Calculated properties

Ba2In17 in R-3m; r²SCAN; DOS at E_F: 0.42 per eV per atom
LaMg2Ni2 in C2/m; r²SCAN; DOS at E_F: 0.59 per eV per atom
Mg4In15Ga in P4/mmm; r²SCAN; DOS at E_F: 0.39 per eV per atom
Ca2SnS in R-3m; r2SCAN+rVV10; DOS at E_F: 0.17 per eV per atom
CuInSn2 in R3m; r²SCAN; DOS at E_F: 0.34 per eV per atom
Y2Ir3Ge5 in Cmc21; r²SCAN; DOS at E_F: 0.36 per eV per atom
Ti2CrB6 in P6/mmm; r²SCAN; DOS at E_F: 0.18 per eV per atom
Pd6AuAs in C2/m; r²SCAN; DOS at E_F: 0.53 per eV per atom